First-principles data

crystal & system & theory & remark & result \\
\hline
pristine Cu(111) & reaction Hf(NEtMe)4 → C12H31HfN4* + H* (by C-H scission; Hf(NEtMe)4 = tetrakis(ethylmethylamido)hafnium) at a full inhibitor layer of ethanol (bound by EtOH → C2H5O* + ½ H2; 4.7 per nm²), cell footprint 1.48 nm², gas pressure set to 10 Pa & transition-state theory on optB88-vdW//r²SCAN+rVV10 & not checked against measurements; an unconfirmed saddle; the inhibitors move aside, over an unknown barrier; with estimated vibrations & log10 of the rate constant from the adsorbed state in s⁻¹ at 250 °C -3.4 \\
amorphous Si$_3$N$_4$ with 4.3 NH$_2$ and 4.3 NH per 100 Å² of surface & reaction Mo(CO)6 → MoC6O6(NH2)* (in which the surface's Si-N bond parts, with what it took from the surface in brackets) at a full inhibitor layer of butylamine (bound by BuNH2 → C4H11N*; 1.7 per nm²), cell footprint 1.16 nm², gas pressure set to 10 Pa & transition-state theory on HSE06-D3(BJ)//r²SCAN+rVV10 & not checked against measurements; its edge-sharing tetrahedra may be unusually reactive; one patch of a glass that a learned potential made; the slab has a lower form; with estimated vibrations & log10 of the rate constant from the adsorbed state in s⁻¹ at 250 °C 0.7 \\
amorphous HfO2 with 6.7 OH per nm² & reaction O-H* + Hf(MeCp)2Me2 → O-Hf(MeCp)Me2* + MeCpH (Hf(MeCp)2Me2 = dimethylbis(methylcyclopentadienyl)hafnium), 1.19 nm² cell, gas at 10 Pa & transition-state theory on rev-vdW-DF2//r²SCAN+rVV10 & this method missed its lab check on sticking probabilities; a lower path may exist; crowded by its periodic images; one patch of a glass that a learned potential made; with estimated vibrations & log10 of the rate constant from the adsorbed state in s⁻¹ at 250 °C -0.1 \\
Cu$_2$O(100) with 5.6 bridging OH/nm² (model of native copper oxide) & reaction [C2H3O2]* + Ru(EtCp)2 → EtCp* + [C2H3O2]Ru(EtCp)* (Ru(EtCp)2 = bis(ethylcyclopentadienyl)ruthenium) at a full inhibitor layer of acetic acid (bound by AcOH + OH* → C2H3O2* + H2O; 5.6 per nm²), less one molecule per cell,, cell footprint 1.43 nm², gas pressure set to 10 Pa & transition-state theory on rev-vdW-DF2//r²SCAN+rVV10 & not checked against measurements; from a constrained structure, not a true saddle; the constraint may raise the top; with estimated vibrations & log10 of the rate constant from the adsorbed state in s⁻¹ at 250 °C -21.6 \\
amorphous WO$_3$ with 4.1 × 10¹⁴ OH/cm² (model of W native oxide) & reaction MoCl5 → MoCl4* + Cl*, cell footprint 1.46 nm², gas pressure set to 10 Pa & transition-state theory on HSE06-D3(BJ)//r²SCAN+rVV10 & r2SCAN+rVV10 missed its lab check on sticking probabilities; one patch of a glass that a learned potential made; the saddle may be that of another motion; with estimated vibrations & log10 of the rate constant from the adsorbed state in s⁻¹ at 250 °C 8.6 \\
dried amorphous SiO$_2$ with 1.4 × 10¹⁴ free OH/cm² and strained, exposed surface Si & reaction [C6H5N]H* + HfCl4 → [C6H5N]HfCl3* + HCl at a full inhibitor layer of aniline (bound by aniline → C6H6N* + H*; 1.4 per nm²), cell footprint 1.45 nm², gas pressure set to 10 Pa & transition-state theory on optB88-vdW//r²SCAN+rVV10 & not checked against measurements; from a constrained structure, not a true saddle; one patch of a glass that a learned potential made; the slab has a lower form; with estimated vibrations & log10 of the rate constant from the adsorbed state in s⁻¹ at 250 °C -0.8 \\
a-Ta$_2$O$_5$ with a surface OH coverage of 4.7 per nm² & reaction MoOCl4 → MoOCl3* + Cl* (with one of the surface's O pulled off it and onto the Mo), cell footprint 1.27 nm², gas pressure set to 10 Pa & transition-state theory on optB88-vdW//r²SCAN+rVV10 & r2SCAN+rVV10 missed its lab check on sticking probabilities; a lower path may exist; includes a surface proton's move; one patch of a glass that a learned potential made; the slab has a lower form; with estimated vibrations & log10 of the rate constant from the adsorbed state in s⁻¹ at 250 °C 8.7 \\
a-Al$_2$O$_3$ with a surface OH coverage of 7.2 per nm² & reaction BCl3 → BCl2* + Cl*, cell footprint 1.11 nm², gas pressure set to 10 Pa & transition-state theory on ωB97M-V//r²SCAN+rVV10 & r2SCAN+rVV10 missed its lab check on sticking probabilities; includes a surface proton's move; one patch of a glass that a learned potential made; other bonds change too; the slab has a lower form & log10 of the rate constant from the adsorbed state in s⁻¹ at 250 °C 7.9 \\
clean TiN(100) surface & reaction MoO2Cl2 → MoO2Cl* + Cl* at a full inhibitor layer of butyltrihydroxysilane (bound by Si(nBu)(OH)3 → SiC4H11O3* + ½ H2; 5.6 per nm²), cell footprint 1.78 nm², gas pressure set to 10 Pa & transition-state theory on optB88-vdW//r²SCAN+rVV10 & not checked against measurements; from a constrained structure, not a true saddle; its electronic state is in doubt; with estimated vibrations & log10 of the rate constant from the adsorbed state in s⁻¹ at 400 °C -32.0 \\
pristine W(110) & reaction Ru(tmm)(CO)3 → Ru(tmm)(CO)2* + CO* (Ru(tmm)(CO)3 = tricarbonyl(trimethylenemethane)ruthenium) at a full inhibitor layer of butylphosphonic acid (bound by BuPO3H2 → PC4H10O3* + ½ H2; 5.4 per nm²), cell footprint 1.48 nm², gas pressure set to 10 Pa & transition-state theory on rev-vdW-DF2//r²SCAN+rVV10 & not checked against measurements; from a constrained structure, not a true saddle; the inhibitors move aside, over an unknown barrier; with estimated vibrations & log10 of the rate constant from the adsorbed state in s⁻¹ at 250 °C -71.0 \\
hydroxylated monoclinic ZrO2(-111), with 4.5 bridging OH per nm² & reaction [C5H7O2]* + Ru(tmm)(CO)3 → [C5H7O2]Ru(tmm)(CO)2* + CO (Ru(tmm)(CO)3 = tricarbonyl(trimethylenemethane)ruthenium) at a full inhibitor layer of acetylacetone (enol) (bound by Hacac + OH* → C5H7O2* + H2O; 3.0 per nm²), 1.33 nm² cell, gas at 10 Pa & transition-state theory on rev-vdW-DF2//r²SCAN+rVV10 & not checked against measurements; from a constrained structure, not a true saddle; with estimated vibrations & log10 of the rate constant from the adsorbed state in s⁻¹ at 250 °C -36.1 \\
bare Ru(0001) & reaction [C5H9O2]* + Ru(tmm)(CO)3 → [C5H9O2]Ru(tmm)(CO)2* + CO (Ru(tmm)(CO)3 = tricarbonyl(trimethylenemethane)ruthenium) at a full inhibitor layer of pivalic acid (bound by tBuCOOH → C5H9O2* + ½ H2; 3.8 per nm²), 1.57 nm² cell, gas at 10 Pa & transition-state theory on optB88-vdW//r²SCAN+rVV10 & not checked against measurements; from a constrained structure, not a true saddle; with estimated vibrations & log10 of the rate constant from the adsorbed state in s⁻¹ at 250 °C -21.5 \\